Computed values

formula & space group & system & method & remark & result & experiment \\
\hline
(11$\bar{2}$0) BiSrCsBr$_{6}$ surface & P312, #149 & 15.3-Å-thick slab & optB88-vdW & - & ionisation energy 6.59 eV & - \\
Mg2Zn5S7 & R3m & neutral S vacancy (site 3 of 7), 42-atom cell, from the pure elements & GGA-PBEsol & - & E$_{form}$ 3.93 eV & - \\
(010) BiRuSb surface & P2$_{1}$/c, #14 & 10.2-Å-thick slab & MACE-MPA-0 (machine-learned potential) & - & surface energy σ 0.83 J/m^2 & - \\
HoNaS$_{2}$ & R$\bar{3}$m, #166 & - & GGA-PBEsol & not the ground state & maximum local spin moment 3.820 μ_B & - \\
Zn2TiO4 & P4322 & Fe substituting for Zn (4-fold site), 1 in 8 & DD-RSH-CAM & - & calculated largest energy gap near the Fermi level 3.878 eV; calculated ε(lowest unoccupied) − ε(highest occupied) 3.878 eV; total spin moment per cell 4 μ_B; maximum local spin moment 3.609 μ_B & undoped Zn2TiO4 (cubic inverse spinel, Fd-3m): optical gap 3.56 eV (direct Tauc plot, phase assigned within multiphase powder, diffuse reflectance Tauc plot) \\
Ga$_{2}$Au$_{2}$Sb & P6$_{3}$/mmc, #194 & - & PET-OMat-S (machine-learned potential) & - & bulk modulus B 74 GPa & - \\
CoSnF6 & R-3 & - & HSE & doubtful: it includes the strain energy of another functional's geometry & formation energy -2.59 eV/atom & - \\
CrCs$_{4}$SeS$_{3}$ & Cm, #8 & - & PET-OMat-S (machine-learned potential) & - & volume 39.3 Å³ per atom & - \\
ordered Sr$_{0.25}$Ca$_{0.75}$Zn$_{2}$ & Cm, #8 & neutral N at an interstitial site, supercell size: 36 atoms & r²SCAN & - & greatest distance moved by any host atom 0.361 Å & - \\
(110) Bi$_{4}$Rh surface & P4/nbm, #125 & 13.3-Å-thick slab & r²SCAN & doubtful & near-Fermi-level density of states (DOS, window half-width ≈ 0.2 eV) 0.461 states/eV per atom & - \\
PtMnSe$_{2}$S$_{2}$ & P2/m, #10 & - & PBE0-1/3 & not the ground state & calculated band-gap energy 0.43 eV & - \\
(110) CuAuNi$_{2}$ surface & P4mm, #99 & 3.8-Å-thick slab & WC & doubtful & net spin moment 0.27 μB per atom & - \\
CoRhRu & P3m1, #156 & neutral antisite Rh on the Ru sublattice, 27-atom supercell, referenced to the pure elements & HSE & doubtful: it includes the strain energy of another functional's geometry & E$_{form}$ -0.42 eV & - \\
Y2RhSn & P21/m & (010) surface, 3.9 Å film & HSE & - & calculated band-gap energy 0.00 eV & - \\
TaTi$_{3}$C$_{2}$ & P6$_{3}$/mmc, #194 & N replacing C, site fraction 1/16 & SevenNet-0 (machine-learned potential) & - & ΔE$_{sub}$ -1.89 eV & - \\
BiSn$_{3}$Rh$_{4}$Sr$_{2}$ & P$\bar{4}$m2, #115 & neutral antisite Sn on the Rh sublattice (site 2 of 3), supercell size: 30 atoms & HSE & - & near-Fermi-level density of states (DOS, window half-width ≈ 0.4 eV) 0.440 states/eV per atom & - \\
SnGe$_{5}$ & P2$_{1}$/m, #11 & Ga replacing Sn, site fraction 1/8 & r²SCAN & - & ΔE$_{sub}$ -0.19 eV & - \\
Ca2IrCuN & P4/mmm & neutral N vacancy, 30-atom cell, from the pure elements & HSE & doubtful: it includes the strain energy of another functional's geometry & E$_{form}$ 2.83 eV & - \\
Co$_{7}$P$_{4}$ & P$\bar{6}$m2, #187 & neutral missing P atom (8-fold site), Co-rich limit, 33-atom supercell & HSE & doubtful: it includes the strain energy of another functional's geometry & E$_{form}$ 1.32 eV & - \\
GaCr$_{3}$C & Cmcm, #63 & - & MACE-MPA-0 (machine-learned potential) & without LO-TO splitting & top zone-centre optical mode 603 cm^-1 & - \\
Pb$_{3}$NiY$_{5}$ & P6$_{3}$/mcm, #193 & - & r²SCAN & - & near-Fermi-level density of states (DOS, window half-width ≈ 0.4 eV) 0.653 states/eV per atom & - \\
(100) NaO$_{2}$Cl surface & C2/c, #15 & 5.8-Å-thick slab & HSE & - & calculated band-gap energy 4.93 eV & - \\
Ti$_{3}$Se$_{4}$ & P6$_{3}$/m, #176 & Ge replacing Ti, site fraction 1/12 & GGA-PBEsol & - & ΔE$_{sub}$ 3.38 eV & - \\
V$_{2}$HfO$_{7}$ & Pa$\bar{3}$, #205 & Ge replacing O (next to 2 V), site fraction 1/28 & DD-r²SCANH & doubtful: differences from other cells or methods may come from unequal k-meshes, smearings or other settings & maximum local spin moment 0.556 μ_B & - \\